Computed values

4H-SiC, complex formed by a N substitutional on C and interstitial H (N_C–H_i), 4H polytype, charge +1, spin 1/2, on the quasi-cubic site of C, about Cs symmetry, nucleus: C with 4 Si at 1.87 to 1.90 Å, 2.32 Å from the atom with the most spin, mean of 2 alike
functional: hybrid DFT (HSE06)
remark: this charge is never the stable one
smallest-magnitude principal value of the ¹³C hyperfine tensor: 12.2 MHz
A(¹³C) principal value (second largest in magnitude): 12.5 MHz
principal ¹³C hyperfine coupling constant of largest magnitude: 26.7 MHz
core-polarization contribution to the ¹³C isotropic hyperfine coupling constant: -4.30 MHz

diamond (C), substitutional Ti dopant (TiC), charge -1, spin 1/2, about D2d symmetry, nucleus: C with 3 C at 1.49 Å and 1 Ti at 1.85 Å, 1.85 Å from the atom with the most spin, mean of 4 alike
functional: hybrid DFT (HSE06)
smallest-magnitude principal value of the ¹³C hyperfine tensor: -10.5 MHz
A(¹³C) principal value (second largest in magnitude): -12.3 MHz
principal ¹³C hyperfine coupling constant of largest magnitude: -13.3 MHz
core-polarization contribution to the ¹³C isotropic hyperfine coupling constant: 2.73 MHz

α-quartz SiO2, complex formed by a C substitutional on O and a Ge substitutional on Si (CO–GeSi), charge 0, spin 1, about C1 symmetry, nucleus: C with 1 Si at 1.79 Å and 1 Ge at 1.85 Å, part of the defect and with the most spin
functional: hybrid DFT (HSE06)
smallest-magnitude principal value of the ¹³C hyperfine tensor: 61.1 MHz
A(¹³C) principal value (second largest in magnitude): 169 MHz
principal ¹³C hyperfine coupling constant of largest magnitude: 176 MHz
core-polarization contribution to the ¹³C isotropic hyperfine coupling constant: -83.0 MHz

Si, complex formed by a substitutional C dopant and a substitutional Sb dopant (CSi–SbSi), charge 0, spin 1/2, about C3v symmetry, nucleus: C with 3 Si at 1.94 Å and 1 Sb at 2.58 Å, part of the defect and with the most spin
functional: hybrid DFT (HSE06)
smallest-magnitude principal value of the ¹³C hyperfine tensor: 154 MHz
A(¹³C) principal value (second largest in magnitude): 154 MHz
principal ¹³C hyperfine coupling constant of largest magnitude: 232 MHz
core-polarization contribution to the ¹³C isotropic hyperfine coupling constant: -28.7 MHz

ZnO, C substitutional on O (CO), charge +1, spin 3/2, about C3v symmetry, nucleus: C with 4 Zn at 2.14 to 2.17 Å, part of the defect and with the most spin
functional: hybrid DFT (HSE06)
remark: this charge is never the stable one
smallest-magnitude principal value of the ¹³C hyperfine tensor: 20.4 MHz
A(¹³C) principal value (second largest in magnitude): 20.4 MHz
principal ¹³C hyperfine coupling constant of largest magnitude: 21.1 MHz
core-polarization contribution to the ¹³C isotropic hyperfine coupling constant: -75.4 MHz

beta-Si3N4, complex formed by a C substitutional on Si and a C substitutional on Si (CSi–CSi), charge -1, spin 1/2, about C1 symmetry, nucleus: C with 3 N at 1.29 to 1.47 Å, part of the defect, 3.67 Å from the atom with the most spin
functional: hybrid DFT (HSE06)
remark: this charge is never the stable one
smallest-magnitude principal value of the ¹³C hyperfine tensor: 0.21 MHz
A(¹³C) principal value (second largest in magnitude): 1.21 MHz
principal ¹³C hyperfine coupling constant of largest magnitude: 10.5 MHz
core-polarization contribution to the ¹³C isotropic hyperfine coupling constant: -4.14 MHz